Simulation summary

Within r²SCAN+rVV10, the reaction Mo(CO)6 → Mo(CO)5* + CO on θ-TaN(0001) with a complete NH layer occupying the sites of the next N layer (0.89 nm² surface unit cell) (remark: a structure isn't fully relaxed) is found to have a d$_{TS}$(Mo–C) of the bond cleaved in the reaction of 3.38 Å, a lower bound for the imaginary normal-mode frequency of the first-order saddle point of 61 cm⁻¹ and a zero-point energy correction to the transition-state energy relative to the separated reactants of -0.06 eV.